Task: estimate the DFT-PBE result for I substituting for Te in Te (P3121) (1 in 27).
Answer: ⟨d⟩ from the doped site to its 2 NNs 3.248 Å

Task: estimate the DFT-PBE result for substitutional Cl on the O site in Sr2GaVO6 (Fm-3m) (1 out of 24).
Answer: ⟨d⟩ from the doped site to its 2 NNs 2.643 Å and change in average atomic volume 12.71 %